Relaxed structures from a DFT study of these cases:
- a Si dangling bond (backed by three Si, a centre of the Pb family) with added SH near the interface of Si4O5N2 on Si(001)
- a Si dangling bond (backed by three Si, a centre of the Pb family) near the interface of Si4O5N2 on Si(001)

They can include metastable forms and reference structures, such as a clean host or a free molecule. Learned potentials proposed many of the starting structures, and made any amorphous part.

A periodic cell (H6N22O54SSi154), relaxed in r2SCAN:
237
Lattice="11.5491 0 0 0 11.5491 0 -0.5436 -0.5228 28.8671" pbc="T T T"
O 10.909 7.294 0.173
O 0.394 11.344 0.295
O 3.304 11.319 0.322
Si 10.3 11.416 0.495
Si 2.193 3.552 0.64
Si 9.294 3.844 0.578
O 5.148 6.023 0.59
Si 4.947 11.251 0.626
Si 4.57 7.533 0.653
Si 5.198 3.282 0.822
Si 9.463 7.446 1.011
Si 2.27 7.585 1.011
Si 1.845 11.346 1.115
Si 9.559 1.786 1.808
O 5.553 8.068 1.839
Si 5.469 5.233 2.035
Si 1.788 5.52 2.011
Si 9.549 9.579 1.96
Si 5.486 1.455 2.13
Si 1.835 1.823 2.22
Si 9.369 5.515 2.235
Si 5.534 9.66 2.286
Si 1.817 9.419 2.376
Si 7.583 1.716 3.258
Si 11.354 1.854 3.403
Si 7.382 5.602 3.421
Si 11.402 5.554 3.421
Si 7.615 9.65 3.39
Si 3.643 5.556 3.498
Si 11.338 9.451 3.51
Si 3.694 1.721 3.62
Si 3.687 9.562 3.737
Si 7.496 3.643 4.73
Si 7.497 7.607 4.705
Si 7.583 -0.067 4.816
Si 11.381 3.697 4.85
Si 11.356 7.493 4.806
Si 11.365 11.446 4.776
Si 3.697 3.681 4.906
Si 3.698 7.507 4.87
Si 3.64 11.447 5.044
Si 9.41 7.525 6.132
Si 9.48 -0.107 6.186
Si 1.746 3.676 6.229
Si 5.642 3.665 6.207
Si 9.419 3.692 6.151
Si 1.735 7.529 6.183
Si 5.64 7.551 6.183
Si 1.667 11.434 6.248
Si 5.656 11.427 6.215
Si 5.652 5.615 7.545
Si 9.427 5.615 7.529
Si 1.71 9.473 7.527
Si 5.618 9.483 7.543
Si 9.451 9.477 7.498
Si 1.727 1.779 7.61
Si 5.627 1.765 7.591
Si 9.461 1.791 7.566
Si 1.747 5.62 7.571
Si 3.682 1.753 8.921
Si 7.542 1.761 8.936
Si 3.701 5.623 8.908
Si 7.543 5.608 8.934
Si 11.359 5.62 8.921
Si 3.65 9.497 8.861
Si 7.545 9.492 8.892
Si 11.36 9.486 8.897
Si 11.369 1.779 8.958
Si 3.664 7.591 10.235
Si 7.543 7.57 10.235
Si -0.165 -0.161 10.311
Si 3.665 -0.17 10.279
Si 7.537 -0.157 10.307
Si -0.166 3.691 10.303
Si 3.69 3.675 10.265
Si 7.531 3.671 10.286
Si -0.171 7.582 10.254
Si 5.58 -0.162 11.644
Si 9.449 3.636 11.634
Si 1.78 3.654 11.648
Si 5.602 3.675 11.637
Si 1.75 7.557 11.633
Si 5.606 7.643 11.561
Si 9.457 7.6 11.595
Si 1.772 -0.168 11.689
Si 9.464 -0.146 11.68
Si 9.475 5.625 12.83
Si 5.547 5.703 12.831
Si 5.558 1.74 13.023
Si 1.757 5.598 12.957
Si 9.44 9.484 13.037
Si 1.766 1.75 13.078
Si 9.469 1.753 13.089
Si 1.812 9.452 13.062
Si 5.656 9.498 13.051
Si 7.516 5.782 14.042
Si -0.223 5.472 14.235
Si 3.704 5.708 14.29
Si 7.482 1.725 14.382
Si -0.171 9.405 14.352
Si -0.145 1.724 14.49
Si 3.678 1.8 14.48
Si 3.77 9.407 14.451
Si 7.564 9.617 14.498
Si 7.315 3.863 15.28
Si -0.136 7.386 15.531
Si 7.531 7.554 15.596
Si 3.599 3.865 15.728
Si 3.778 -0.217 15.777
Si -0.274 3.689 15.841
Si -0.204 11.25 15.801
Si 3.74 7.491 15.87
Si 7.622 -0.022 16.049
Si 9.051 3.873 16.746
Si 5.612 4.457 16.794
Si 9.482 7.093 16.793
Si 1.68 6.955 16.941
S 1.891 1.791 16.96
Si 5.78 6.806 16.953
Si 1.77 11.197 17.048
Si 1.684 4.495 17.111
Si 5.588 -0.084 17.321
N 9.268 5.437 17.424
Si 9.674 -0.064 17.479
H 3.093 1.905 17.573
O 8.294 2.76 17.772
O 1.355 7.918 18.248
O 5.378 10.085 18.245
O 6.022 3.939 18.338
N 5.637 1.325 18.422
N 9.774 7.63 18.439
O 10.238 1.106 18.517
O 6.275 6.973 18.516
O 9.456 10.226 18.482
Si 6.89 2.589 18.595
O 1.972 3.955 18.662
Si 9.688 5.999 18.963
Si 1.836 -0.122 19.413
Si 9.373 8.928 19.446
O 11.111 5.417 19.483
N 3.557 -0.119 19.617
O 3.414 8.647 19.598
Si 4.428 9.918 19.577
Si 1.804 8.356 19.736
Si 4.532 1.309 19.795
N 1.053 1.474 19.922
Si 7.121 7.051 19.899
Si 10.87 1.313 20.017
Si 1.912 3.064 20.039
N 7.783 8.653 20.03
O 7.394 2.305 20.099
N 8.469 5.914 20.137
N 1.2 9.954 20.176
N 3.475 2.523 20.562
O 1.358 7.055 20.684
O 7.548 -0.312 20.811
Si 0.427 5.668 20.841
O 10.344 9.024 20.798
O 5.401 9.699 20.849
O 10.605 -0.012 20.896
O 10.146 2.491 20.877
H 6.124 6.821 20.945
O 1.276 4.247 21.055
Si 7.009 9.735 21.089
Si 7.043 1.178 21.233
Si -0.132 10.186 21.235
N 5.36 1.156 21.346
Si 9.002 5.638 21.743
N 10.733 5.874 22.044
H 2.888 0.528 22.087
Si 3.871 1.615 22.074
O 8.63 4.142 22.23
Si 9.261 2.659 22.253
O 8 1.645 22.448
O 8.081 6.681 22.573
O 7.323 9.268 22.622
O 0.46 10.405 22.736
Si 7.224 7.813 23.333
O 5.634 7.435 23.374
O 10.192 2.42 23.545
O 3.944 2.049 23.645
H 1.237 4.72 23.748
Si 10.952 6.165 23.731
O 10.798 7.751 24.083
Si 0.991 10.909 24.209
H 7.077 4.375 24.346
N 0.855 5.466 24.316
O 3.219 8.098 24.344
O 2.51 -0.064 24.372
O 9.641 5.535 24.472
O 0.071 0.582 24.713
Si 4.699 7.518 24.694
Si 3.578 1.044 24.916
N 7.83 7.748 24.934
Si 10.472 1.684 24.954
N 7.105 4.953 25.175
N 0.873 9.492 25.153
Si 8.379 6.086 25.331
O 4.911 0.274 25.421
O 4.594 6.031 25.376
Si 10.899 8.761 25.355
O 9.784 9.925 25.429
O 9.186 0.931 25.59
Si 2.193 8.509 25.556
N 5.373 8.622 25.828
O 10.941 2.826 25.982
Si 1.346 5.555 25.971
Si 7.054 8.833 26.044
N 7.266 10.555 26.025
O 3.026 1.958 26.131
Si 5.727 5.148 26.169
O 1.807 7.083 26.224
Si 8.892 11.025 26.238
O 2.476 4.476 26.397
Si 5.927 -0.078 26.655
O 10.869 7.924 26.733
O 2.958 9.387 26.664
N 5.095 3.675 26.792
Si 3.401 3.291 27.013
N 0.005 5.268 27.019
N 8.865 6.156 26.956
Si 4.452 9.105 27.18
O 6.487 1.301 27.299
Si -0.403 3.632 27.358
O 6.287 6.039 27.419
Si 10.454 6.518 27.436
O 7.449 8.385 27.562
O 9.225 11.024 27.83
Si 6.081 2.757 27.925
N 5.099 10.543 27.884
Si 7.619 6.797 27.957
O 0.73 2.829 28.175
O 4.373 7.891 28.225
O 9.909 3.622 28.366
O 7.443 3.445 28.462
H 1.206 7.313 28.525
N 3.192 2.985 28.727

A periodic cell (H6N22O54SSi154), relaxed in r2SCAN:
237
Lattice="11.5491 0 0 0 11.5491 0 -0.5436 -0.5228 28.8671" pbc="T T T"
O 10.907 7.293 0.176
O 0.392 11.341 0.297
O 3.302 11.318 0.324
Si 10.297 11.414 0.499
Si 2.192 3.55 0.639
Si 9.293 3.843 0.579
O 5.146 6.021 0.591
Si 4.945 11.25 0.626
Si 4.569 7.532 0.654
Si 5.197 3.281 0.822
Si 9.46 7.445 1.013
Si 2.268 7.584 1.013
Si 1.843 11.344 1.117
Si 9.557 1.784 1.81
O 5.55 8.067 1.841
Si 5.466 5.232 2.036
Si 1.786 5.518 2.011
Si 9.547 9.578 1.964
Si 5.484 1.455 2.131
Si 1.833 1.822 2.221
Si 9.366 5.513 2.237
Si 5.532 9.659 2.287
Si 1.815 9.417 2.378
Si 7.581 1.715 3.26
Si 11.352 1.854 3.404
Si 7.379 5.601 3.422
Si 11.399 5.553 3.423
Si 7.612 9.648 3.393
Si 3.64 5.555 3.499
Si 11.335 9.45 3.513
Si 3.691 1.72 3.62
Si 3.685 9.561 3.739
Si 7.493 3.642 4.731
Si 7.494 7.605 4.708
Si 7.58 -0.068 4.818
Si 11.353 7.492 4.81
Si 11.362 11.445 4.779
Si 3.694 3.679 4.906
Si 11.378 3.696 4.852
Si 3.695 7.506 4.872
Si 3.638 11.447 5.045
Si 9.406 7.524 6.136
Si 9.477 -0.107 6.188
Si 1.744 3.675 6.23
Si 5.638 3.663 6.207
Si 9.415 3.691 6.153
Si 1.733 7.527 6.185
Si 5.636 7.549 6.186
Si 5.653 11.426 6.217
Si 1.665 11.434 6.25
Si 5.647 5.613 7.546
Si 9.422 5.614 7.533
Si 1.708 9.473 7.529
Si 5.614 9.482 7.545
Si 9.446 9.477 7.501
Si 1.723 1.778 7.612
Si 5.622 1.765 7.592
Si 9.457 1.791 7.568
Si 1.745 5.618 7.573
Si 3.678 1.752 8.922
Si 7.537 1.761 8.937
Si 3.698 5.621 8.911
Si 7.536 5.604 8.937
Si 11.355 5.618 8.921
Si 3.648 9.496 8.865
Si 7.539 9.493 8.896
Si 11.357 9.484 8.898
Si 11.366 1.778 8.959
Si 3.662 7.59 10.236
Si 7.536 7.568 10.236
Si -0.171 -0.163 10.31
Si 3.659 -0.169 10.283
Si 7.527 -0.154 10.31
Si -0.169 3.689 10.305
Si 3.686 3.673 10.27
Si 7.527 3.669 10.292
Si -0.173 7.579 10.255
Si 9.447 3.63 11.637
Si 5.597 3.675 11.645
Si 1.749 7.554 11.634
Si 5.601 7.645 11.566
Si 9.452 7.592 11.591
Si 1.765 -0.169 11.689
Si 5.571 -0.155 11.653
Si 9.457 -0.148 11.677
Si 1.776 3.652 11.652
Si 9.478 5.62 12.832
Si 5.549 5.705 12.835
Si 5.557 1.744 13.042
Si 1.763 5.597 12.96
Si 9.426 9.476 13.025
Si 1.759 1.747 13.082
Si 9.473 1.746 13.089
Si 1.8 9.451 13.06
Si 5.648 9.503 13.058
Si 7.52 5.78 14.043
Si -0.216 5.468 14.236
Si 3.71 5.706 14.296
Si -0.19 9.395 14.338
Si 7.489 1.722 14.387
Si -0.146 1.71 14.499
Si 3.669 1.812 14.488
Si 3.755 9.419 14.452
Si 7.562 9.616 14.497
Si 7.327 3.861 15.284
Si -0.14 7.386 15.526
Si 7.533 7.553 15.595
Si 3.795 -0.21 15.791
Si -0.255 3.68 15.833
Si 3.607 3.874 15.753
Si -0.197 11.226 15.793
Si 3.745 7.499 15.869
Si 7.633 -0.026 16.052
Si 9.067 3.87 16.747
Si 5.627 4.458 16.8
Si 9.483 7.092 16.794
Si 1.68 6.978 16.934
S 2.011 1.739 17.041
Si 5.785 6.808 16.956
Si 1.77 11.166 17.042
Si 1.703 4.53 17.102
Si 5.604 -0.082 17.328
N 9.275 5.435 17.425
Si 9.686 -0.073 17.479
H 0.865 2.012 17.688
O 8.311 2.756 17.772
O 1.354 7.923 18.25
O 5.388 10.086 18.25
O 6.041 3.941 18.342
N 5.654 1.326 18.416
N 9.773 7.63 18.439
O 10.259 1.099 18.519
O 6.279 6.978 18.517
O 9.459 10.227 18.492
Si 6.904 2.586 18.594
O 1.92 3.952 18.65
Si 9.689 6 18.965
Si 1.846 -0.125 19.405
O 11.111 5.421 19.487
Si 9.375 8.926 19.451
N 3.561 -0.121 19.616
O 3.418 8.648 19.597
Si 4.433 9.921 19.58
Si 1.808 8.36 19.738
Si 4.523 1.321 19.768
N 1.046 1.472 19.929
Si 7.122 7.052 19.902
Si 10.865 1.303 20.036
Si 1.911 3.069 20.035
N 7.786 8.653 20.037
O 7.409 2.303 20.097
N 8.47 5.915 20.139
N 1.203 9.957 20.178
N 3.473 2.532 20.549
O 1.361 7.058 20.684
O 7.549 -0.311 20.817
Si 0.429 5.672 20.844
O 10.351 9.016 20.799
O 10.598 -0.021 20.908
O 10.14 2.484 20.886
H 6.124 6.82 20.946
O 5.403 9.696 20.853
O 1.281 4.252 21.054
Si 7.01 9.736 21.094
Si 7.038 1.18 21.229
Si -0.127 10.18 21.239
N 5.356 1.166 21.325
Si 9.003 5.64 21.745
N 10.734 5.875 22.047
H 2.882 0.538 22.076
Si 3.872 1.619 22.059
O 8.628 4.144 22.232
Si 9.251 2.658 22.26
O 7.986 1.648 22.453
O 8.082 6.682 22.575
O 7.324 9.269 22.626
O 0.463 10.4 22.74
Si 7.224 7.813 23.335
O 5.634 7.434 23.376
O 3.95 2.046 23.634
O 10.183 2.418 23.55
Si 10.953 6.165 23.734
H 1.238 4.718 23.751
O 10.802 7.75 24.089
Si 0.992 10.909 24.211
H 7.074 4.378 24.346
N 0.855 5.463 24.319
O 3.219 8.098 24.346
O 2.511 -0.062 24.368
O 9.642 5.536 24.474
O 0.069 0.583 24.712
Si 4.699 7.517 24.695
Si 3.581 1.046 24.908
N 7.831 7.747 24.936
Si 10.47 1.683 24.957
N 7.105 4.953 25.176
N 0.873 9.494 25.158
Si 8.379 6.085 25.333
O 4.911 0.274 25.419
O 4.594 6.03 25.377
Si 10.9 8.762 25.36
O 9.784 9.925 25.432
O 9.186 0.93 25.597
Si 2.193 8.509 25.557
N 5.373 8.621 25.829
O 10.94 2.827 25.983
Si 1.345 5.555 25.974
Si 7.054 8.832 26.046
N 7.265 10.553 26.027
O 3.028 1.961 26.122
Si 5.727 5.148 26.17
O 1.804 7.083 26.225
Si 8.891 11.023 26.242
O 2.475 4.477 26.4
Si 5.926 -0.078 26.654
O 10.867 7.925 26.738
O 2.958 9.386 26.666
N 5.095 3.674 26.793
Si 3.401 3.29 27.011
N 0.004 5.269 27.022
N 8.865 6.155 26.958
Si 4.452 9.104 27.181
O 6.486 1.3 27.299
Si -0.404 3.632 27.36
O 6.287 6.038 27.421
Si 10.453 6.518 27.439
O 7.448 8.384 27.564
O 9.221 11.019 27.834
Si 6.081 2.756 27.925
N 5.098 10.543 27.885
Si 7.618 6.797 27.958
O 0.729 2.827 28.175
O 4.373 7.89 28.227
O 9.909 3.622 28.369
O 7.443 3.444 28.463
H 1.205 7.314 28.527
N 3.191 2.981 28.725

A periodic cell (H6N22O54SSi154), relaxed in r2SCAN:
237
Lattice="11.5491 0 0 0 11.5491 0 -0.5436 -0.5228 28.8671" pbc="T T T"
O 10.918 7.302 0.182
O 0.389 11.345 0.292
O 3.296 11.32 0.31
Si 10.295 11.417 0.489
Si 2.196 3.548 0.63
Si 9.297 3.843 0.577
O 5.133 6.023 0.582
Si 4.56 7.535 0.648
Si 4.938 11.249 0.615
Si 5.203 3.281 0.819
Si 9.468 7.447 1.016
Si 2.26 7.592 1.004
Si 1.84 11.348 1.109
Si 9.549 1.785 1.803
O 5.538 8.069 1.838
Si 5.458 5.237 2.027
Si 1.778 5.523 1.997
Si 9.539 9.585 1.956
Si 5.474 1.453 2.125
Si 1.826 1.826 2.214
Si 9.361 5.515 2.234
Si 5.518 9.662 2.279
Si 1.806 9.423 2.373
Si 7.567 1.723 3.248
Si 11.342 1.861 3.395
Si 7.367 5.616 3.408
Si 11.393 5.562 3.415
Si 7.599 9.66 3.38
Si 3.629 5.562 3.489
Si 11.325 9.461 3.507
Si 3.682 1.727 3.615
Si 3.674 9.569 3.734
Si 7.468 3.655 4.711
Si 7.473 7.62 4.694
Si 7.561 -0.057 4.806
Si 11.361 3.705 4.84
Si 11.335 7.502 4.803
Si 11.347 11.457 4.771
Si 3.676 3.689 4.897
Si 3.678 7.514 4.864
Si 3.622 11.456 5.041
Si 9.386 3.71 6.124
Si 9.379 7.542 6.122
Si 1.648 -0.102 6.243
Si 5.637 -0.109 6.213
Si 9.456 -0.089 6.173
Si 1.724 3.687 6.219
Si 5.619 3.679 6.196
Si 1.714 7.539 6.178
Si 5.619 7.563 6.179
Si 9.422 1.819 7.539
Si 5.624 5.626 7.539
Si 9.381 5.627 7.508
Si 1.684 9.486 7.522
Si 5.594 9.496 7.54
Si 9.416 9.499 7.486
Si 1.698 1.794 7.603
Si 5.6 1.784 7.584
Si 1.718 5.627 7.564
Si 3.653 1.773 8.913
Si 7.516 1.787 8.926
Si 11.322 1.812 8.925
Si 3.674 5.636 8.9
Si 7.509 5.617 8.935
Si 11.309 5.635 8.887
Si 3.624 9.513 8.857
Si 7.516 9.513 8.896
Si 11.324 9.506 8.878
Si 3.635 7.605 10.225
Si 7.518 7.583 10.232
Si 11.326 7.59 10.219
Si 3.63 -0.146 10.27
Si 7.498 -0.122 10.303
Si 11.321 -0.122 10.267
Si 3.657 3.691 10.266
Si 7.49 3.682 10.299
Si 11.33 3.717 10.275
Si 5.579 7.663 11.548
Si 1.702 -0.12 11.629
Si 5.54 -0.131 11.648
Si 9.416 3.645 11.639
Si 1.727 3.716 11.618
Si 1.692 7.57 11.581
Si 9.432 7.6 11.598
Si 9.426 -0.142 11.672
Si 5.553 3.695 11.667
Si 9.473 5.628 12.849
Si 5.521 5.738 12.841
Si 1.669 1.8 13.018
Si 1.75 5.646 12.954
Si 1.688 9.492 12.95
Si 5.616 9.525 13.033
Si 9.395 9.488 13.037
Si 5.531 1.744 13.077
Si 9.417 1.748 13.086
Si 7.502 5.793 14.038
Si 3.632 9.444 14.238
Si -0.209 5.48 14.256
Si 3.688 5.893 14.292
Si -0.21 9.409 14.348
Si 7.456 1.721 14.428
Si 3.562 2.11 14.376
Si -0.196 1.711 14.479
Si 7.52 9.615 14.499
Si 7.332 3.876 15.285
Si -0.116 7.398 15.557
Si 7.533 7.552 15.599
Si 3.618 4.056 15.69
Si -0.257 3.658 15.844
Si -0.195 11.252 15.809
Si 3.779 7.69 16.004
Si 7.598 -0.051 16.067
H 1.826 2.166 16.319
Si 3.788 10.087 16.425
S 2.895 1.341 16.551
Si 9.067 3.878 16.757
Si 5.648 4.474 16.797
Si 9.488 7.107 16.799
Si 5.808 6.807 16.98
Si 1.71 6.976 16.969
Si 1.708 4.492 17.077
Si 1.758 11.072 17.068
N 9.292 5.444 17.426
Si 5.632 -0.213 17.459
Si 9.664 -0.08 17.482
O 8.301 2.767 17.771
O 6.009 3.906 18.332
O 1.386 7.885 18.308
N 5.667 1.291 18.428
N 9.755 7.643 18.449
O 10.235 1.101 18.504
O 1.985 3.726 18.517
O 6.325 6.961 18.536
O 9.421 10.23 18.504
Si 6.897 2.566 18.592
O 5.638 10.091 18.587
Si 9.704 6.009 18.967
Si 1.861 -0.124 19.4
O 11.143 5.45 19.468
Si 9.357 8.931 19.473
N 3.585 -0.156 19.633
O 3.463 8.626 19.708
Si 4.487 9.897 19.749
Si 4.55 1.293 19.782
Si 1.847 8.349 19.784
N 1.064 1.455 19.874
Si 7.142 7.033 19.933
Si 10.88 1.306 19.998
Si 1.936 3.019 19.985
O 7.416 2.283 20.093
N 8.498 5.9 20.15
N 7.787 8.635 20.103
N 1.222 9.955 20.172
N 3.489 2.503 20.542
O 1.385 7.054 20.734
Si 0.455 5.666 20.834
O 10.36 9.026 20.801
O 7.554 -0.335 20.854
O 10.621 -0.013 20.883
O 10.172 2.487 20.868
O 1.324 4.248 20.955
H 6.139 6.769 20.966
O 5.394 9.667 21.075
Si 7.056 1.166 21.238
Si 7.023 9.719 21.175
Si -0.113 10.188 21.229
N 5.373 1.153 21.343
Si 9.032 5.618 21.752
N 10.765 5.838 22.049
H 2.893 0.527 22.08
Si 3.883 1.609 22.063
Si 9.286 2.643 22.247
O 8.653 4.125 22.237
O 8.02 1.638 22.447
O 8.119 6.662 22.59
O 7.41 9.262 22.694
O 0.472 10.413 22.732
O 5.676 7.425 23.381
Si 7.27 7.793 23.361
O 10.225 2.398 23.532
O 3.953 2.043 23.635
Si 10.975 6.144 23.736
H 1.265 4.704 23.764
O 10.815 7.732 24.078
Si 1.005 10.902 24.209
N 0.878 5.451 24.325
O 3.243 8.081 24.337
O 2.525 -0.072 24.366
H 7.103 4.349 24.358
O 9.668 5.515 24.487
O 0.089 0.573 24.731
Si 4.725 7.505 24.69
Si 3.592 1.037 24.909
Si 10.485 1.673 24.952
N 7.858 7.719 24.964
N 0.887 9.477 25.14
N 7.129 4.929 25.186
Si 8.404 6.058 25.349
Si 10.912 8.747 25.348
O 4.927 0.27 25.414
O 4.618 6.017 25.368
O 9.799 9.914 25.425
Si 2.211 8.498 25.543
O 9.193 0.918 25.574
N 5.391 8.608 25.829
O 10.933 2.825 25.981
Si 1.362 5.549 25.98
N 7.278 10.539 26.026
O 3.039 1.951 26.124
Si 7.071 8.816 26.055
Si 5.744 5.134 26.17
O 1.823 7.078 26.224
Si 8.903 11.014 26.229
O 2.492 4.471 26.4
O 2.973 9.385 26.646
Si 5.939 -0.088 26.651
O 10.877 7.912 26.728
N 5.106 3.663 26.791
Si 3.413 3.281 27.01
N 0.02 5.263 27.028
N 8.881 6.132 26.976
Si 4.462 9.098 27.172
O 6.498 1.289 27.3
Si -0.396 3.626 27.358
O 6.299 6.027 27.421
Si 10.468 6.512 27.446
O 7.46 8.373 27.576
O 9.231 11.023 27.821
Si 6.092 2.746 27.923
N 5.103 10.537 27.879
Si 7.629 6.784 27.965
O 0.741 2.815 28.16
O 4.372 7.886 28.218
O 9.928 3.616 28.381
O 7.455 3.439 28.45
H 1.203 7.33 28.518
N 3.198 2.978 28.723

A periodic cell (H6N22O54SSi154, charge +1, net moment 1 μB), relaxed in r2SCAN:
237
Lattice="11.5491 0 0 0 11.5491 0 -0.5436 -0.5228 28.8671" pbc="T T T"
O 10.92 7.304 0.186
O 0.391 11.344 0.295
O 3.298 11.318 0.314
Si 10.297 11.416 0.488
Si 2.198 3.547 0.629
Si 9.298 3.844 0.577
O 5.136 6.024 0.585
Si 4.94 11.249 0.615
Si 4.561 7.535 0.651
Si 5.205 3.28 0.819
Si 9.47 7.447 1.017
Si 2.261 7.593 1.006
Si 1.841 11.347 1.111
Si 9.55 1.786 1.801
O 5.536 8.068 1.846
Si 5.459 5.237 2.028
Si 1.778 5.523 1.997
Si 9.539 9.585 1.956
Si 5.475 1.453 2.126
Si 1.827 1.826 2.214
Si 9.362 5.515 2.235
Si 5.519 9.663 2.281
Si 1.805 9.423 2.376
Si 7.569 1.723 3.245
Si 11.343 1.863 3.392
Si 7.368 5.616 3.409
Si 11.394 5.562 3.415
Si 7.6 9.661 3.381
Si 3.629 5.563 3.488
Si 11.322 9.463 3.509
Si 3.683 1.728 3.613
Si 3.674 9.571 3.736
Si 7.47 3.653 4.709
Si 7.473 7.621 4.693
Si 7.561 -0.053 4.805
Si 11.362 3.705 4.838
Si 11.332 7.502 4.803
Si 11.345 11.461 4.771
Si 3.676 3.69 4.895
Si 3.677 7.515 4.864
Si 3.621 -0.09 5.041
Si 9.388 3.708 6.124
Si 9.376 7.542 6.124
Si 1.645 -0.098 6.241
Si 5.637 -0.105 6.21
Si 9.454 -0.082 6.175
Si 1.724 3.688 6.216
Si 5.62 3.679 6.193
Si 1.712 7.541 6.176
Si 5.619 7.564 6.176
Si 5.624 5.627 7.534
Si 9.378 5.622 7.508
Si 1.681 9.489 7.516
Si 5.594 9.498 7.534
Si 9.413 9.503 7.481
Si 1.697 1.797 7.601
Si 5.6 1.786 7.583
Si 9.421 1.823 7.55
Si 1.716 5.628 7.56
Si 3.623 9.516 8.845
Si 3.653 1.778 8.909
Si 7.509 1.792 8.935
Si 11.328 1.817 8.935
Si 3.673 5.638 8.893
Si 7.504 5.612 8.935
Si 11.307 5.634 8.884
Si 7.515 9.517 8.89
Si 11.32 9.511 8.871
Si 3.634 7.609 10.211
Si 7.526 7.584 10.218
Si 11.318 7.593 10.204
Si 3.628 -0.145 10.259
Si 7.496 -0.122 10.304
Si 11.319 -0.124 10.269
Si 3.654 3.695 10.262
Si 7.478 3.685 10.316
Si 11.327 3.726 10.286
Si 5.586 7.662 11.522
Si 1.708 -0.118 11.624
Si 5.53 -0.126 11.643
Si 9.41 3.648 11.647
Si 1.732 3.729 11.621
Si 1.686 7.573 11.557
Si 9.432 7.599 11.592
Si 9.423 -0.14 11.674
Si 5.532 3.699 11.685
Si 9.471 5.632 12.85
Si 5.529 5.76 12.841
Si 1.67 9.482 12.938
Si 1.652 1.803 13.012
Si 1.74 5.672 12.952
Si 5.647 9.515 13.008
Si 9.398 9.485 13.03
Si 5.515 1.735 13.096
Si 9.406 1.749 13.09
Si 7.504 5.799 14.046
Si 3.645 9.458 14.18
Si -0.214 5.484 14.257
Si 3.688 5.956 14.281
Si 7.446 1.719 14.437
Si 3.532 2.144 14.379
Si -0.214 9.409 14.351
Si -0.204 1.716 14.482
Si 7.53 9.61 14.497
Si 7.326 3.878 15.286
Si -0.132 7.399 15.556
Si 7.532 7.557 15.608
Si 3.595 4.117 15.69
Si -0.265 3.661 15.848
Si -0.194 11.255 15.805
Si 7.612 -0.063 16.063
Si 3.773 7.678 16.064
Si 3.792 10.128 16.336
H 1.796 2.19 16.375
S 2.896 1.388 16.531
Si 9.059 3.877 16.761
Si 5.638 4.469 16.799
Si 9.482 7.104 16.815
Si 5.821 6.803 17.004
Si 1.677 6.982 16.987
Si 1.688 4.504 17.095
Si 1.778 11.082 17.052
N 9.286 5.44 17.433
Si 5.664 -0.25 17.461
Si 9.671 -0.084 17.49
O 8.294 2.754 17.76
O 5.989 3.875 18.321
O 1.359 7.915 18.305
N 5.668 1.254 18.414
O 10.241 1.101 18.501
O 1.996 3.723 18.515
N 9.758 7.636 18.457
O 9.429 10.221 18.501
Si 6.892 2.544 18.582
O 6.334 6.942 18.552
O 5.609 10.039 18.555
Si 9.706 6.001 18.979
Si 1.867 -0.125 19.407
O 11.148 5.44 19.468
Si 9.361 8.927 19.481
N 3.59 -0.169 19.625
O 3.452 8.617 19.69
Si 4.481 9.879 19.749
Si 4.556 1.276 19.785
Si 1.834 8.351 19.789
N 1.07 1.452 19.863
Si 10.883 1.308 20.001
Si 1.945 3.016 19.988
Si 7.15 7.024 19.955
O 7.41 2.267 20.081
N 7.789 8.63 20.103
N 8.502 5.891 20.159
N 1.218 9.961 20.167
N 3.498 2.491 20.533
O 1.382 7.05 20.724
O 7.553 -0.344 20.841
Si 0.455 5.659 20.84
O 10.366 9.027 20.803
O 10.62 -0.011 20.881
O 10.176 2.491 20.865
O 1.331 4.242 20.951
H 6.139 6.766 20.978
O 5.396 9.658 21.063
Si 7.061 1.156 21.236
Si 7.026 9.711 21.18
Si -0.114 10.193 21.237
N 5.377 1.139 21.339
Si 9.035 5.614 21.766
H 2.896 0.523 22.074
Si 3.89 1.602 22.066
N 10.77 5.832 22.053
O 8.651 4.119 22.24
Si 9.291 2.641 22.252
O 8.028 1.629 22.438
O 8.121 6.668 22.585
O 7.41 9.261 22.696
O 0.482 10.419 22.73
O 5.678 7.427 23.383
Si 7.272 7.792 23.37
O 10.231 2.395 23.532
O 3.962 2.038 23.633
Si 10.98 6.143 23.744
H 1.235 4.666 23.791
O 10.823 7.731 24.079
Si 1.011 10.904 24.215
N 0.882 5.448 24.328
O 3.246 8.083 24.337
O 2.531 -0.071 24.363
H 7.106 4.342 24.366
O 9.666 5.515 24.481
O 0.095 0.575 24.731
Si 4.727 7.505 24.693
Si 3.598 1.036 24.913
Si 10.49 1.673 24.956
N 7.863 7.718 24.968
N 0.891 9.477 25.14
N 7.13 4.929 25.188
O 4.932 0.27 25.416
O 4.62 6.016 25.369
Si 8.406 6.056 25.354
Si 10.916 8.748 25.351
O 9.803 9.914 25.422
Si 2.215 8.499 25.544
O 9.197 0.918 25.573
N 5.395 8.607 25.833
O 10.936 2.829 25.98
Si 1.365 5.55 25.985
N 7.281 10.538 26.027
O 3.041 1.953 26.122
Si 7.074 8.816 26.06
Si 5.746 5.134 26.172
O 1.823 7.08 26.223
Si 8.906 11.014 26.228
O 2.495 4.471 26.404
O 2.976 9.386 26.647
Si 5.944 -0.088 26.654
O 10.878 7.913 26.73
N 5.109 3.662 26.793
Si 3.415 3.281 27.011
N 0.024 5.264 27.034
N 8.885 6.13 26.979
Si 4.464 9.098 27.174
O 6.503 1.289 27.302
Si -0.394 3.627 27.36
O 6.3 6.027 27.423
Si 10.471 6.513 27.45
O 7.465 8.372 27.58
O 9.235 11.023 27.821
Si 6.095 2.746 27.923
N 5.106 10.537 27.881
Si 7.632 6.782 27.967
O 0.742 2.813 28.161
O 4.375 7.889 28.224
O 9.93 3.617 28.383
O 7.455 3.442 28.454
H 1.203 7.333 28.52
N 3.2 2.976 28.724
